Relaxed structures from a DFT study of Mo on In's site in InAl7N8 (Cm)

They can include metastable forms and reference structures, such as a clean host or a free molecule. Learned potentials proposed many of the starting structures, and made any amorphous part.

A periodic cell (Al28In3MoN32, net moment 3 μB), relaxed in HSE06 with forces of up to 0.15 eV/Å left:
64
Lattice="-5.0701 6.3149 5.4776 5.0701 6.3149 -5.4776 -5.1002 6.3149 -5.4806" pbc="T T T"
Al -0.028 11.049 -8.176
N -0.72 9.483 -7.426
Al -2.611 9.479 -7.301
Al -2.51 12.632 -7.301
N -0.588 12.633 -7.278
Al -2.602 15.781 -7.319
N -3.043 6.327 -5.472
N 1.927 6.315 -5.456
N -3.154 9.478 -5.452
In 0.008 9.476 -5.465
N 2.119 9.463 -5.474
In -5.08 12.64 -5.483
N -2.973 12.63 -5.472
Al -5.09 15.836 -5.478
N -3.136 15.777 -5.46
Al -0.033 6.318 -5.447
Al -5.107 9.452 -5.443
Al -0.02 12.628 -5.423
N -0.682 7.781 -4.479
N -5.703 7.933 -4.508
Al -2.567 7.905 -4.518
Al 2.581 7.883 -4.535
N -5.736 10.938 -4.48
Al -2.534 11.057 -4.519
Al -2.539 14.203 -4.527
N -5.734 14.345 -4.482
N -5.754 17.309 -4.46
N -0.651 11.161 -4.442
N -3.184 4.721 -2.721
Al -0.019 4.759 -2.724
N 1.9 4.756 -2.712
Al -5.093 7.897 -2.745
N -3.181 7.912 -2.708
Al -0.016 7.866 -2.736
N 1.913 7.871 -2.728
Al -5.098 11.033 -2.733
N -3.177 11.041 -2.71
Al 0.01 11.066 -2.671
Al -5.102 14.24 -2.733
N -3.183 14.233 -2.718
N -0.709 6.313 -1.955
N -5.785 9.464 -1.972
N -0.715 12.663 -1.926
Al -2.493 3.16 -1.828
N -0.573 3.167 -1.819
Al -2.598 6.318 -1.827
N -0.587 9.446 -1.833
Al -2.497 9.471 -1.826
Al -7.587 12.619 -1.84
N -5.666 12.634 -1.82
Al -2.622 12.642 -1.83
Mo 0.045 12.476 -0.103
N -3.135 6.319 0.029
In -5.073 9.47 -0.018
N -2.963 9.484 0.011
Al -2.515 4.73 0.946
Al -7.618 11.043 0.942
N -5.727 7.788 1.017
Al -2.514 7.906 0.952
Al -2.553 11.059 0.962
N -5.738 11.16 1.001
N -3.142 4.746 2.75
Al -5.076 7.906 2.752
N -3.161 7.879 2.769

A periodic cell (Al28In3MoN32, charge -3, net moment 4 μB), relaxed in HSE06:
64
Lattice="-5.0701 6.3149 5.4776 5.0701 6.3149 -5.4776 -5.1002 6.3149 -5.4806" pbc="T T T"
Al -0.053 11.105 -8.259
N -0.719 9.507 -7.441
Al -2.607 9.495 -7.315
Al -2.519 12.64 -7.287
Al -2.607 15.785 -7.316
N -0.6 12.64 -7.229
Al -0.244 6.325 -5.46
N 1.765 6.325 -5.454
Al -5.084 9.273 -5.475
N -3.109 9.531 -5.453
In -0.022 9.51 -5.475
N 2.078 9.459 -5.491
In -5.087 12.64 -5.472
N -2.976 12.639 -5.453
N -3.108 15.747 -5.453
Al -5.083 16.008 -5.475
Al -2.586 7.905 -4.553
Al 2.494 7.852 -4.536
N -5.714 10.885 -4.533
Al -2.518 11.078 -4.499
Al -2.518 14.201 -4.499
N -5.714 14.395 -4.533
N -0.676 7.846 -4.438
N -5.861 7.93 -4.442
N -0.635 11.183 -4.405
N -5.862 17.35 -4.441
Al -5.123 7.86 -2.781
Al -5.113 11.011 -2.771
Al -5.113 14.268 -2.772
N -3.194 4.721 -2.709
Al -0.037 4.754 -2.709
N 1.869 4.777 -2.689
N -3.194 7.928 -2.709
Al -0.036 7.896 -2.709
N 1.87 7.872 -2.689
N -3.209 11.034 -2.72
N -3.209 14.246 -2.72
Al 0.005 11.119 -2.592
N -5.789 9.457 -1.964
N -0.726 6.325 -1.948
Al -7.6 12.64 -1.89
N -5.658 12.64 -1.93
N -0.836 12.64 -1.919
Al -2.511 3.16 -1.832
N -0.606 3.179 -1.823
Al -2.614 6.325 -1.847
Al -2.511 9.49 -1.832
N -0.607 9.47 -1.823
Al -2.669 12.64 -1.787
Mo -9.808 12.639 -0.137
N -3.12 6.325 0.018
In -5.092 9.455 0.003
N -2.993 9.506 -0.014
N -7.694 12.64 -0.046
Al -5.081 6.325 0.09
Al -2.492 4.701 0.913
Al -2.492 7.949 0.913
Al -7.657 11.059 0.924
Al -2.577 11.113 0.942
N -5.746 11.119 1.039
N -5.705 7.781 1.073
N -3.125 4.73 2.699
N -3.125 7.92 2.699
Al -5.065 7.846 2.885

A periodic cell (Al28In3MoN32, charge -1), relaxed in HSE06 with forces of up to 0.16 eV/Å left:
64
Lattice="-5.0701 6.3149 5.4776 5.0701 6.3149 -5.4776 -5.1002 6.3149 -5.4806" pbc="T T T"
Al 0.007 11.032 -8.187
N -0.719 9.48 -7.418
Al -2.607 9.494 -7.31
Al -2.499 12.638 -7.326
N -0.575 12.639 -7.294
Al -2.607 15.783 -7.31
N 1.925 6.325 -5.478
Mo 4.565 6.323 -5.464
N -3.142 9.502 -5.461
In 0 9.454 -5.464
N 2.109 9.474 -5.462
In -5.059 12.638 -5.483
N -2.953 12.639 -5.478
N -3.143 15.775 -5.461
N -3.231 6.323 -5.448
Al -0.031 6.323 -5.438
Al -5.072 9.498 -5.444
Al -5.073 15.779 -5.444
N -0.723 7.777 -4.471
Al -2.642 7.863 -4.54
Al 2.613 7.894 -4.519
N -5.742 10.964 -4.471
Al -2.528 11.061 -4.522
N -0.648 11.161 -4.464
Al -2.528 14.217 -4.521
N -5.742 14.313 -4.472
N -5.682 8.078 -4.437
N -5.682 17.2 -4.437
N -3.163 4.724 -2.68
Al -0.029 4.767 -2.736
N 1.897 4.768 -2.725
Al -5.063 7.93 -2.709
N -3.163 7.924 -2.682
Al -0.028 7.881 -2.737
N 1.897 7.879 -2.723
Al -5.12 11.049 -2.716
N -3.197 11.04 -2.719
Al 0.012 11.077 -2.713
Al -5.12 14.228 -2.717
N -3.197 14.236 -2.718
N -0.717 12.638 -1.998
N -0.701 6.324 -1.945
N -5.79 9.482 -1.94
Al -2.489 3.154 -1.813
N -0.567 3.166 -1.814
Al -2.59 6.324 -1.812
Al -2.49 9.493 -1.813
N -0.568 9.481 -1.814
Al -7.678 12.64 -1.758
N -5.716 12.639 -1.793
Al -2.597 12.638 -1.848
Al -5.093 6.325 0.045
N -3.143 6.322 0.039
In -5.069 9.508 0.013
N -2.962 9.489 0.016
Al -7.713 11.098 0.939
Al -2.521 4.737 0.961
N -5.718 7.803 1.015
Al -2.522 7.909 0.959
Al -2.457 11.07 0.957
N -5.794 11.184 1.008
N -3.155 4.751 2.768
Al -5.057 7.884 2.765
N -3.155 7.898 2.766

A periodic cell (Al28In3MoN32, charge -1, net moment 2 μB), relaxed in HSE06 with forces of up to 0.13 eV/Å left:
64
Lattice="-5.0701 6.3149 5.4776 5.0701 6.3149 -5.4776 -5.1002 6.3149 -5.4806" pbc="T T T"
Al -0.05 11.072 -8.224
N -0.725 9.492 -7.443
Al -2.614 9.492 -7.318
Al -2.519 12.642 -7.294
Al -2.623 15.798 -7.299
N -0.598 12.636 -7.25
N -2.939 6.318 -5.473
N 1.893 6.326 -5.459
N -3.141 9.493 -5.457
In -0.001 9.478 -5.493
N 2.107 9.462 -5.466
In -5.091 12.623 -5.477
N -2.981 12.644 -5.462
Al -0.057 6.322 -5.45
N -3.156 15.793 -5.447
Al -5.118 15.895 -5.446
N -0.671 7.798 -4.468
Al -2.555 7.909 -4.538
Al 2.537 7.875 -4.511
N -5.738 10.899 -4.494
Al -2.546 11.063 -4.527
N -0.66 11.159 -4.466
Al -2.537 14.218 -4.512
N -5.728 14.352 -4.501
N -5.749 17.367 -4.472
N -5.769 7.902 -4.44
N -3.2 4.73 -2.713
Al -0.027 4.771 -2.727
N 1.892 4.777 -2.712
Al -5.121 7.89 -2.714
N -3.198 7.917 -2.719
Al -0.028 7.881 -2.719
N 1.885 7.886 -2.7
Al -5.115 11.023 -2.743
N -3.203 11.032 -2.725
Al -0.023 11.048 -2.714
Al -5.11 14.248 -2.746
N -3.195 14.234 -2.712
N -0.722 6.326 -1.951
N -5.804 9.471 -1.95
N -0.763 12.603 -1.982
Al -2.51 3.17 -1.829
N -0.606 3.199 -1.836
Al -2.61 6.321 -1.832
Al -2.511 9.481 -1.832
N -0.596 9.466 -1.824
N -5.668 12.639 -1.842
Al -2.644 12.626 -1.83
Al -7.598 12.664 -1.841
Al -0.006 3.037 0.003
N -3.134 6.323 0.027
In -5.069 9.477 0.008
N -2.96 9.502 -0.001
Al -5.094 6.329 0.068
Al -2.515 4.727 0.948
Al -2.506 7.925 0.932
N -5.721 7.797 1.045
Al -7.634 11.057 0.951
Al -2.502 11.089 0.953
N -5.746 11.166 1.006
N -3.133 7.91 2.723
N -3.169 4.765 2.76
Al -5.061 7.886 2.829
Mo -4.927 6.444 5.258

A periodic cell (Al28In3MoN32, charge -1, net moment 4 μB), relaxed in HSE06 with forces of up to 0.14 eV/Å left:
64
Lattice="-5.0701 6.3149 5.4776 5.0701 6.3149 -5.4776 -5.1002 6.3149 -5.4806" pbc="T T T"
Al -0.039 11.066 -8.218
N -0.725 9.488 -7.439
Al -2.614 9.486 -7.313
Al -2.512 12.641 -7.299
N -0.593 12.638 -7.259
Al -2.616 15.797 -7.302
N -2.981 6.328 -5.474
Al -0.055 6.325 -5.456
N 1.915 6.327 -5.458
Al -5.104 9.397 -5.462
N -3.146 9.489 -5.457
In -0.001 9.476 -5.49
N 2.107 9.466 -5.472
In -5.08 12.633 -5.483
N -2.972 12.641 -5.466
N -3.155 15.794 -5.45
Al -5.114 15.873 -5.456
Al -0.027 12.64 -5.41
N -0.672 7.795 -4.469
Al -2.566 7.894 -4.535
Al 2.55 7.894 -4.512
N -5.737 10.922 -4.497
Al -2.535 11.058 -4.525
N -0.651 11.152 -4.464
Al -2.534 14.22 -4.52
N -5.735 14.346 -4.5
N -5.755 17.312 -4.46
N -5.756 7.976 -4.424
N -3.191 4.728 -2.713
Al -0.026 4.767 -2.726
N 1.894 4.772 -2.714
Al -5.104 7.902 -2.716
N -3.185 7.918 -2.71
Al -0.027 7.883 -2.723
N 1.891 7.883 -2.707
Al -5.115 11.027 -2.742
N -3.202 11.033 -2.726
Al -0.006 11.07 -2.692
Al -5.112 14.246 -2.747
N -3.196 14.24 -2.72
N -0.715 6.324 -1.952
N -0.774 12.613 -2.029
N -5.798 9.476 -1.946
Al -2.504 3.168 -1.829
N -0.595 3.187 -1.831
Al -2.605 6.321 -1.83
Al -2.506 9.483 -1.831
N -0.592 9.465 -1.826
Al -7.613 12.644 -1.823
N -5.671 12.64 -1.843
Al -2.636 12.631 -1.845
N -3.139 6.325 0.025
In -5.073 9.485 0.006
N -2.966 9.498 0.001
Al -2.515 4.733 0.94
Al -2.514 7.919 0.938
Al -7.641 11.075 0.943
N -5.721 7.805 1.033
Al -2.509 11.072 0.955
N -5.746 11.174 1.008
N -3.15 4.753 2.744
N -3.144 7.898 2.737
Al -5.071 7.874 2.813
Mo -5.031 6.387 5.32

A periodic cell (Al28In3MoN32, charge -2, net moment 3 μB), relaxed in HSE06:
64
Lattice="-5.0701 6.3149 5.4776 5.0701 6.3149 -5.4776 -5.1002 6.3149 -5.4806" pbc="T T T"
Al -0.045 11.101 -8.265
N -0.727 9.507 -7.458
Al -2.617 9.485 -7.314
Al -2.519 12.639 -7.294
Al -2.612 15.788 -7.315
N -0.602 12.639 -7.249
Al -0.153 6.327 -5.458
N 1.813 6.326 -5.456
Al -5.107 9.34 -5.47
N -3.132 9.509 -5.45
In -0.016 9.507 -5.495
N 2.084 9.465 -5.488
In -5.09 12.635 -5.482
N -2.981 12.641 -5.46
N -3.142 15.777 -5.452
Al -5.111 15.91 -5.462
Al -0.024 12.639 -5.405
N -0.663 7.834 -4.456
Al -2.556 7.91 -4.529
Al 2.512 7.867 -4.536
N -5.831 7.957 -4.452
N -5.728 10.906 -4.515
Al -2.531 11.072 -4.506
Al -2.532 14.211 -4.508
N -5.736 14.365 -4.511
N -5.825 17.341 -4.488
N -0.649 11.173 -4.431
Al -5.113 7.871 -2.773
Al -5.108 11.017 -2.758
Al -5.109 14.258 -2.757
N -3.189 4.724 -2.711
Al -0.03 4.76 -2.72
N 1.881 4.771 -2.702
N -3.182 7.932 -2.705
Al -0.026 7.895 -2.719
N 1.88 7.875 -2.698
N -3.202 11.036 -2.716
N -3.203 14.244 -2.719
Al -0.009 11.111 -2.64
N -0.722 6.328 -1.956
N -5.794 9.462 -1.962
Al -7.582 12.63 -1.877
N -5.656 12.639 -1.893
N -0.797 12.626 -1.925
Al -2.51 3.165 -1.832
N -0.603 3.184 -1.828
Al -2.613 6.326 -1.84
Al -2.506 9.491 -1.825
N -0.593 9.475 -1.82
Al -2.638 12.639 -1.798
N -3.134 6.322 0.021
In -5.085 9.46 -0.002
N -2.983 9.495 -0.002
Mo -9.864 12.639 -0.048
N -7.803 12.651 -0.035
Al -2.508 4.712 0.925
Al -2.517 7.928 0.931
Al -7.635 11.065 0.942
Al -2.563 11.101 0.937
N -5.74 11.14 1.022
N -5.72 7.788 1.055
N -3.142 4.74 2.719
N -3.15 7.895 2.728
Al -5.089 7.852 2.857

A periodic cell (Al28In3MoN32, charge -2, net moment 5 μB), relaxed in HSE06 with forces of up to 0.24 eV/Å left:
64
Lattice="-5.0701 6.3149 5.4776 5.0701 6.3149 -5.4776 -5.1002 6.3149 -5.4806" pbc="T T T"
Al -0.039 11.087 -8.254
N -0.727 9.502 -7.442
Al -2.615 9.488 -7.317
Al -2.517 12.64 -7.295
N -0.603 12.638 -7.256
Al -2.611 15.792 -7.316
Al -0.144 6.325 -5.453
N 1.826 6.324 -5.459
Al -5.11 9.389 -5.462
N -3.14 9.503 -5.453
In -0.013 9.504 -5.488
N 2.084 9.475 -5.486
In -5.086 12.64 -5.487
N -2.978 12.639 -5.46
N -3.14 15.775 -5.455
Al -5.109 15.888 -5.461
Al -0.027 12.642 -5.411
N -0.658 7.832 -4.456
Al -2.555 7.897 -4.538
Al 2.515 7.877 -4.541
N -5.826 8.006 -4.462
N -5.735 10.927 -4.51
Al -2.528 11.067 -4.509
Al -2.529 14.212 -4.508
N -5.736 14.351 -4.509
N -5.824 17.271 -4.461
N -0.647 11.174 -4.433
Al -5.109 7.874 -2.778
Al -5.112 11.022 -2.754
Al -5.114 14.259 -2.753
N -3.182 4.722 -2.713
Al -0.024 4.759 -2.723
N 1.885 4.774 -2.703
N -3.18 7.928 -2.713
Al -0.023 7.893 -2.722
N 1.885 7.877 -2.703
N -3.206 11.032 -2.721
N -3.208 14.247 -2.72
Al -0.014 11.111 -2.637
N -0.721 6.326 -1.958
N -5.793 9.462 -1.968
N -0.809 12.64 -1.962
N -5.652 12.64 -1.885
Al -2.508 3.165 -1.831
N -0.595 3.183 -1.822
Al -2.614 6.324 -1.841
Al -2.506 9.485 -1.831
N -0.593 9.468 -1.821
Al -7.59 12.64 -1.849
Al -2.639 12.64 -1.811
N -3.137 6.326 0.022
In -5.083 9.46 -0.012
N -2.984 9.49 -0.009
Mo -9.945 12.64 -0.024
N -7.797 12.638 -0.017
Al -2.515 4.723 0.933
Al -2.517 7.927 0.934
Al -7.625 11.064 0.941
Al -2.554 11.088 0.937
N -5.718 7.793 1.045
N -5.728 11.132 1.021
N -3.148 4.75 2.729
N -3.149 7.899 2.731
Al -5.084 7.854 2.84

A periodic cell (Al28In3MoN32, net moment 1 μB), relaxed in HSE06 with forces of up to 0.15 eV/Å left:
64
Lattice="-5.0701 6.3149 5.4776 5.0701 6.3149 -5.4776 -5.1002 6.3149 -5.4806" pbc="T T T"
Al 0.008 11.033 -8.209
N -0.716 9.478 -7.445
Al -2.604 9.477 -7.315
Al -2.503 12.628 -7.312
N -0.578 12.627 -7.301
Al -2.604 15.781 -7.306
N -3.173 6.313 -5.467
N 2.008 6.318 -5.456
Mo 4.775 6.384 -5.52
Al -5.073 9.483 -5.452
N -3.143 9.478 -5.46
In -0.003 9.46 -5.488
N 2.111 9.474 -5.471
In -5.065 12.63 -5.485
N -2.959 12.628 -5.476
N -3.141 15.776 -5.459
Al -0.009 6.312 -5.44
Al -0.018 12.626 -5.442
Al -5.074 15.787 -5.448
N -0.686 7.771 -4.481
Al -2.595 7.86 -4.546
Al 2.552 7.922 -4.511
N -5.713 8.003 -4.453
N -5.736 10.94 -4.474
Al -2.53 11.05 -4.528
N -0.649 11.152 -4.47
Al -2.527 14.207 -4.529
N -5.734 14.319 -4.477
N -5.681 17.273 -4.487
N -3.16 4.714 -2.7
Al -0.016 4.755 -2.737
N 1.911 4.756 -2.728
Al -5.063 7.911 -2.698
N -3.162 7.911 -2.704
Al -0.021 7.87 -2.733
N 1.904 7.875 -2.719
Al -5.106 11.035 -2.721
N -3.183 11.033 -2.72
Al 0.023 11.043 -2.736
Al -5.104 14.223 -2.726
N -3.178 14.223 -2.718
N -0.697 6.311 -1.953
N -5.785 9.467 -1.953
N -0.689 12.609 -1.968
Al -2.599 12.628 -1.86
N -0.56 3.148 -1.815
Al -2.484 3.151 -1.825
Al -2.585 6.311 -1.824
Al -2.485 9.475 -1.827
N -0.563 9.469 -1.819
Al -7.636 12.632 -1.785
N -5.679 12.629 -1.797
N -3.136 6.316 0.027
In -5.065 9.485 0.004
N -2.953 9.476 0.005
Al -2.513 7.895 0.95
Al -7.676 11.08 0.937
Al -2.516 4.738 0.952
N -5.717 7.784 1.012
Al -2.475 11.033 0.958
N -5.761 11.171 0.999
Al -5.046 7.879 2.75
N -3.146 4.745 2.761
N -3.146 7.881 2.758

A periodic cell (Al28In3MoN32, charge +3), relaxed in DD-RSH-CAM:
64
Lattice="-5.0701 6.3149 5.4776 5.0701 6.3149 -5.4776 -5.1002 6.3149 -5.4806" pbc="T T T"
Mo -0.04 12.63 -10.943
Al 0.001 11.06 -8.14
N -0.719 9.5 -7.462
Al -2.604 9.489 -7.321
Al -2.523 12.63 -7.3
N -0.594 12.63 -7.284
Al -2.604 15.771 -7.321
N -3.26 6.315 -5.472
Al -0.067 6.315 -5.453
N 1.897 6.315 -5.452
N 2.114 9.449 -5.461
Al -5.077 9.526 -5.501
N -3.159 9.485 -5.46
In -0.016 9.482 -5.486
In -5.092 12.63 -5.477
N -2.983 12.63 -5.477
Al -5.077 15.734 -5.501
N -3.158 15.774 -5.46
N -5.674 7.828 -4.58
N -5.674 17.431 -4.58
N -0.714 7.778 -4.493
Al 2.458 7.878 -4.532
Al -2.566 7.967 -4.486
N -5.742 10.909 -4.47
Al -2.541 11.078 -4.517
Al -2.541 14.182 -4.518
N -5.742 14.35 -4.47
N -0.659 11.173 -4.428
N -3.185 4.714 -2.707
Al -0.028 4.774 -2.742
N 1.908 4.758 -2.736
Al -5.069 7.884 -2.662
N -3.186 7.916 -2.707
Al -0.028 7.856 -2.742
N 1.908 7.872 -2.736
Al -5.102 11.021 -2.728
N -3.169 11.049 -2.701
Al 0.026 10.998 -2.73
Al -5.102 14.238 -2.727
N -3.169 14.21 -2.701
N -0.708 6.315 -1.956
N -5.789 9.444 -1.985
Al -7.598 12.63 -1.913
Al -2.499 3.146 -1.815
N -0.576 3.168 -1.823
Al -2.586 6.315 -1.815
Al -2.498 9.484 -1.815
N -0.576 9.461 -1.822
N -5.703 12.63 -1.815
Al -2.686 12.63 -1.807
N -0.62 12.63 -1.728
N -3.134 6.315 0.032
In -5.086 9.462 -0.008
N -2.956 9.495 0.016
Al -5.084 6.315 0.065
Al -2.521 4.724 0.943
Al -2.521 7.906 0.943
Al -2.612 11.066 0.945
N -5.729 7.772 1.049
Al -7.636 10.978 0.991
N -5.784 11.166 0.984
Al -5.044 7.946 2.748
N -3.161 4.743 2.764
N -3.161 7.886 2.764

A periodic cell (Al28In3MoN32, charge +2, net moment 1 μB), relaxed in DD-RSH-CAM:
64
Lattice="-5.0701 6.3149 5.4776 5.0701 6.3149 -5.4776 -5.1002 6.3149 -5.4806" pbc="T T T"
Al -0.002 11.05 -8.171
N -0.714 9.493 -7.461
Al -2.602 9.482 -7.319
Al -2.514 12.63 -7.306
N -0.587 12.63 -7.299
Al -2.601 15.777 -7.319
N -3.196 6.315 -5.456
Al -0.042 6.315 -5.452
Mo 5.043 6.315 -5.453
Al -5.072 9.515 -5.493
N -3.144 9.484 -5.461
In -0.006 9.481 -5.487
N 2.121 9.457 -5.463
In -5.083 12.63 -5.485
N -2.972 12.63 -5.48
Al -5.072 15.744 -5.493
N -3.144 15.776 -5.461
N 1.929 6.315 -5.449
N -5.666 7.896 -4.578
N -5.666 17.363 -4.578
N -0.695 7.778 -4.493
Al -2.561 7.929 -4.501
Al 2.502 7.888 -4.531
N -5.735 10.92 -4.473
Al -2.533 11.07 -4.521
Al -2.533 14.19 -4.521
N -5.735 14.339 -4.473
N -0.651 11.172 -4.439
N -3.18 4.714 -2.709
Al -0.018 4.767 -2.745
N 1.916 4.756 -2.736
Al -5.072 7.894 -2.693
N -3.18 7.916 -2.709
Al -0.018 7.863 -2.745
N 1.916 7.874 -2.736
Al -5.096 11.029 -2.728
N -3.169 11.045 -2.707
Al 0.019 11.034 -2.721
Al -5.096 14.231 -2.728
N -3.169 14.215 -2.707
N -0.702 6.315 -1.962
N -5.784 9.451 -1.983
Al -7.605 12.63 -1.858
Al -2.491 3.15 -1.821
N -0.568 3.166 -1.829
Al -2.585 6.315 -1.822
Al -2.49 9.48 -1.821
N -0.568 9.463 -1.829
N -5.691 12.63 -1.811
Al -2.641 12.63 -1.817
N -0.666 12.63 -1.782
N -3.131 6.315 0.028
In -5.076 9.464 -0.009
N -2.949 9.488 0.015
Al -5.082 6.315 0.053
Al -2.516 4.73 0.949
Al -2.516 7.9 0.949
Al -2.568 11.057 0.947
N -5.721 7.772 1.039
Al -7.632 11.015 0.976
N -5.765 11.166 0.984
N -3.157 4.749 2.767
Al -5.051 7.91 2.757
N -3.157 7.88 2.767

A periodic cell (Al28In3MoN32, charge +1, net moment 2 μB), relaxed in DD-RSH-CAM with forces of up to 0.26 eV/Å left:
64
Lattice="-5.0701 6.3149 5.4776 5.0701 6.3149 -5.4776 -5.1002 6.3149 -5.4806" pbc="T T T"
Al -0.015 11.041 -8.188
N -0.727 9.484 -7.45
Al -2.616 9.478 -7.312
Al -2.519 12.631 -7.304
N -0.593 12.629 -7.298
Al -2.616 15.781 -7.311
N -3.144 6.315 -5.466
Al -5.098 9.489 -5.461
N -3.161 9.478 -5.456
In -0.012 9.475 -5.484
N 2.107 9.468 -5.466
In -5.091 12.63 -5.482
N -2.98 12.629 -5.475
Al -5.098 15.77 -5.461
N -3.161 15.782 -5.456
Al -0.027 6.315 -5.441
N 1.962 6.314 -5.45
Al -0.028 12.63 -5.434
N -0.691 7.776 -4.483
N -5.705 7.924 -4.519
Al -2.573 7.897 -4.523
Al 2.527 7.904 -4.522
N -5.748 10.927 -4.467
Al -2.545 11.059 -4.523
N -0.665 11.167 -4.453
Al -2.545 14.2 -4.524
N -5.749 14.332 -4.467
N -5.706 17.335 -4.52
N -3.183 4.717 -2.71
Al -0.025 4.761 -2.735
N 1.903 4.755 -2.725
Al -5.085 7.904 -2.71
N -3.183 7.912 -2.71
Al -0.025 7.869 -2.736
N 1.903 7.876 -2.727
Al -5.106 11.032 -2.722
N -3.18 11.043 -2.708
Al 0.002 11.047 -2.727
Al -5.107 14.227 -2.723
N -3.18 14.218 -2.71
N -0.71 6.315 -1.958
N -5.797 9.461 -1.972
N -0.667 12.629 -1.861
Al -2.499 3.155 -1.822
N -0.576 3.16 -1.818
Al -2.597 6.314 -1.823
Al -2.5 9.474 -1.824
N -0.577 9.47 -1.818
Al -7.613 12.63 -1.828
N -5.685 12.63 -1.802
Al -2.616 12.631 -1.832
N -3.145 6.315 0.029
In -5.082 9.47 -0.007
N -2.963 9.477 0.01
Mo -0.071 12.63 -0.002
Al -2.528 4.734 0.954
N -5.735 7.778 1.025
Al -2.528 7.897 0.954
Al -7.643 11.048 0.955
Al -2.543 11.04 0.957
N -5.761 11.168 0.995
N -3.166 4.75 2.767
Al -5.069 7.897 2.751
N -3.167 7.88 2.767

A periodic cell (Al28In3MoN32, net moment 3 μB), relaxed in DD-RSH-CAM:
64
Lattice="-5.0701 6.3149 5.4776 5.0701 6.3149 -5.4776 -5.1002 6.3149 -5.4806" pbc="T T T"
Al -0.027 11.05 -8.181
N -0.722 9.483 -7.434
Al -2.612 9.476 -7.302
Al -2.508 12.633 -7.3
N -0.587 12.633 -7.276
Al -2.604 15.782 -7.319
N -3.043 6.325 -5.473
N 1.927 6.315 -5.455
N -3.152 9.483 -5.451
In 0.005 9.473 -5.472
N 2.119 9.462 -5.475
In -5.082 12.641 -5.486
N -2.971 12.628 -5.469
Al -5.091 15.836 -5.475
N -3.137 15.775 -5.458
Al -0.036 6.317 -5.448
Al -5.108 9.45 -5.441
Al -0.019 12.625 -5.421
N -0.682 7.779 -4.48
N -5.708 7.944 -4.497
Al -2.566 7.902 -4.521
Al 2.58 7.887 -4.529
N -5.731 10.939 -4.481
Al -2.525 11.058 -4.517
Al -2.534 14.201 -4.526
N -5.733 14.348 -4.484
N -5.751 17.306 -4.463
N -0.644 11.159 -4.438
N -3.182 4.72 -2.719
Al -0.02 4.758 -2.728
N 1.9 4.756 -2.71
Al -5.096 7.9 -2.742
N -3.183 7.914 -2.71
Al -0.019 7.866 -2.738
N 1.908 7.871 -2.724
Al -5.099 11.029 -2.733
N -3.178 11.041 -2.711
Al 0.012 11.066 -2.672
Al -5.103 14.242 -2.736
N -3.184 14.229 -2.719
N -0.709 6.313 -1.959
N -5.787 9.466 -1.968
N -0.712 12.654 -1.928
Al -2.495 3.157 -1.828
N -0.575 3.166 -1.82
Al -2.598 6.319 -1.83
N -0.587 9.449 -1.832
Al -2.497 9.472 -1.825
Al -7.591 12.619 -1.838
N -5.669 12.634 -1.825
Al -2.62 12.64 -1.83
Mo 0.039 12.49 -0.092
N -3.132 6.318 0.027
In -5.074 9.47 -0.013
N -2.961 9.484 0.012
Al -2.509 4.727 0.942
Al -2.512 7.907 0.95
Al -7.622 11.046 0.942
N -5.724 7.784 1.019
Al -2.548 11.058 0.964
N -5.743 11.162 1.001
N -3.141 4.746 2.744
Al -5.077 7.9 2.754
N -3.161 7.879 2.764

A periodic cell (Al28In3MoN32, charge -3, net moment 4 μB), relaxed in DD-RSH-CAM with forces of up to 0.13 eV/Å left:
64
Lattice="-5.0701 6.3149 5.4776 5.0701 6.3149 -5.4776 -5.1002 6.3149 -5.4806" pbc="T T T"
Al -0.058 11.096 -8.253
N -0.72 9.501 -7.438
Al -2.607 9.492 -7.315
Al -2.52 12.64 -7.286
Al -2.607 15.787 -7.315
N -0.601 12.64 -7.232
Al -0.237 6.325 -5.455
N 1.775 6.325 -5.452
Al -5.088 9.281 -5.473
N -3.109 9.528 -5.452
In -0.02 9.507 -5.473
N 2.081 9.461 -5.492
In -5.09 12.64 -5.474
N -2.977 12.639 -5.453
N -3.108 15.75 -5.452
Al -5.087 16.001 -5.473
Al -2.578 7.905 -4.552
Al 2.503 7.855 -4.535
N -5.717 10.89 -4.528
Al -2.518 11.078 -4.501
Al -2.518 14.201 -4.501
N -5.717 14.39 -4.528
N -0.673 7.842 -4.437
N -5.856 7.945 -4.434
N -0.638 11.183 -4.41
N -5.857 17.335 -4.433
Al -5.128 7.868 -2.775
Al -5.114 11.014 -2.77
Al -5.114 14.266 -2.77
N -3.196 4.724 -2.712
Al -0.036 4.755 -2.711
N 1.87 4.776 -2.688
N -3.196 7.926 -2.712
Al -0.035 7.895 -2.711
N 1.87 7.874 -2.688
N -3.21 11.033 -2.721
N -3.21 14.246 -2.721
Al 0 11.118 -2.599
N -0.726 6.325 -1.952
N -5.79 9.464 -1.961
Al -7.598 12.64 -1.882
N -5.66 12.64 -1.924
N -0.838 12.64 -1.94
Al -2.512 3.161 -1.832
N -0.608 3.181 -1.825
Al -2.613 6.325 -1.849
Al -2.512 9.488 -1.832
N -0.608 9.468 -1.825
Al -2.665 12.64 -1.79
Mo -9.815 12.638 -0.155
N -3.121 6.325 0.015
In -5.091 9.458 0.004
N -2.99 9.504 -0.014
N -7.699 12.64 -0.038
Al -5.084 6.325 0.089
Al -2.492 4.701 0.915
Al -2.492 7.949 0.915
Al -7.649 11.06 0.925
Al -2.568 11.11 0.943
N -5.744 11.123 1.041
N -5.707 7.782 1.067
N -3.127 4.732 2.7
N -3.127 7.918 2.7
Al -5.07 7.847 2.878
